With PBE, we obtain for SiC₄ (R3m, #160) (+1% biaxial strain in the (0001) plane) a strain along the (0001) plane normal of -0.177 %. Calculations on InAlPAs (P3m1) (-2.4% biaxial strain in the (0001) plane) with PBE yield a strain along the (0001) plane normal of 1.195 %. With PBE, we obtain for Cr₃C₂N (P6̄2m, #189) (+1.6% biaxial strain in the (0001) plane) (remark: doubtful) a strain along the (0001) plane normal of -0.633 %. Calculations on In6SbAs2P3 (P31m) (+1% biaxial strain in the (0001) plane) with PBE yield a strain along the (0001) plane normal of -0.499 %. Calculations on TaWCSi (R3m, #160) (-2% biaxial strain in the (0001) plane) with PBE yield a strain along the (0001) plane normal of 2.405 %. Calculations on Ti₅CN₄ (R3̄m, #166) (+2% biaxial strain in the (0001) plane) with PBEsol yield a strain along the (0001) plane normal of -1.292 %. With r²SCAN, we obtain for ordered Mg₀.₂₅Zn₀.₇₅O (P3m1, #156) (+1.6% biaxial strain in the (0001) plane) a strain along the (0001) plane normal of -1.843 %. With PBE+D3(BJ), we obtain for MoNbSe₄ (P6̄m2, #187) (+0.8% biaxial strain in the (0001) plane) a strain along the (0001) plane normal of -0.335 %. With PBE+D3(BJ), we obtain for Hf₃S₄Se₂ (P3̄m1, #164) (+1% biaxial strain in the (0001) plane) a strain along the (0001) plane normal of -0.399 %. Calculations on ZnSnO3 (R3c) (-3.6% biaxial strain in the (0001) plane) with PBE yield a strain along the (0001) plane normal of 3.471 %. With PBE, we obtain for LaNdO₃ (P3m1, #156) (-1% biaxial strain in the (0001) plane) a strain along the (0001) plane normal of 1.128 %. Calculations on CdHgZn2S4 (P3m1) (-1.2% biaxial strain in the (0001) plane) with PBEsol yield a strain along the (0001) plane normal of 0.895 %. Calculations on Al2SeS (P-6m2) (-1.5% biaxial strain in the (0001) plane) with PBE+D3(BJ) yield a strain along the (0001) plane normal of 0.739 %. Calculations on Ti₂Nb₂VN₅ (R3m, #160) (+1% biaxial strain in the (0001) plane) with LDA yield a strain along the (0001) plane normal of -0.924 %. With PBEsol, we obtain for Li8HfO6 (R-3) (+2.4% biaxial strain in the (0001) plane) a strain along the (0001) plane normal of -1.414 %. Calculations on Ti2S3Se (P3m1) (-1.6% biaxial strain in the (0001) plane) with PBE+D3(BJ) yield a strain along the (0001) plane normal of 0.769 %. With PBEsol, we obtain for Nb2CN (P3m1) (-1.5% biaxial strain in the (0001) plane) a strain along the (0001) plane normal of 1.954 %. Calculations on Cd₂HgS₂Se (P3m1, #156) (+1.6% biaxial strain in the (0001) plane) with PBE yield a strain along the (0001) plane normal of -1.341 %. Calculations on rhombohedral BiFeO₃ (+3% biaxial strain in the (0001) plane) with PBE yield a strain along the (0001) plane normal of -1.706 %. Calculations on CuPt-ordered In₀.₅Ga₀.₅As (R3m, #160) (+2.4% biaxial strain in the (0001) plane) with PBEsol yield a strain along the (0001) plane normal of -1.291 %. Calculations on SnPtS4 (P-3m1) (+2.25% biaxial strain in the (0001) plane) with PBE+D3(BJ) yield a strain along the (0001) plane normal of -3.567 %. Calculations on wurtzite GaN (+2% biaxial strain in the (0001) plane) with PBE yield a strain along the (0001) plane normal of -0.870 %. With PBEsol, we obtain for Zr5C2N3 (R-3m) (+2.4% biaxial strain in the (0001) plane) a strain along the (0001) plane normal of -1.505 %. Calculations on LaYAl₂O₆ (R32, #155) (-2% biaxial strain in the (0001) plane) with PBE yield a strain along the (0001) plane normal of 0.999 %.